{"formula": "Li2TiO3", "sg": "C2/m", "case": "ion: Li, by: vacancy", "xc": "the learned potential PET-MAD (on structures that it relaxed and DFT didn't)", "Li vacancy migration barrier from a machine-learned potential [eV]": 0.59, "Li vacancy migration barrier for 3D diffusion (machine-learning potential) [eV]": 0.98}
{"formula": "tetragonal LiMnP", "sg": "P4/nmm", "case": "ion: Li, by: vacancy", "xc": "the learned potential PET-OMat (on structures that it relaxed and DFT didn't)", "Li vacancy migration barrier from a machine-learned potential [eV]": 0.04, "Li vacancy migration barrier for 3D diffusion (machine-learning potential) [eV]": 0.72}
{"formula": "LiCoMnO4", "sg": "Imma", "case": "ion: Li, by: vacancy", "xc": "the learned potential PET-OMat (on structures that it relaxed and DFT didn't)", "Li vacancy migration barrier from a machine-learned potential [eV]": 0.40, "Li vacancy migration barrier for 3D diffusion (machine-learning potential) [eV]": 0.42}
{"formula": "CsLiCl2", "sg": "P-4m2", "case": "ion: Li, by: vacancy", "xc": "the learned potential PET-MAD (on structures that it relaxed and DFT didn't)", "Li vacancy migration barrier from a machine-learned potential [eV]": 0.21}